Computed values

* bond cleavage in SiICH$_3$* to yield CH$_3$* and SiI* on the Si-terminated TiSi(210) slab (bulk cell with b < c < a): optB88-vdW//rev-vdW-DF2 (remark: not checked against measurements) ΔE$_{rxn}$ (species adsorbed separately) 0.70 eV